DFT results

Crystal; Space group; Theory; Volume [Å³ per atom]
trigonal AlBaHPb; P3m1; r²SCAN+rVV10; 24.8
Mg4Rh5In; P4/mmm; r2SCAN; 15.1
orthorhombic Eu2O7SbV; Ima2; r2SCAN; 12.7
Y3Cu2CmO8; P4mm; r2SCAN; 12.5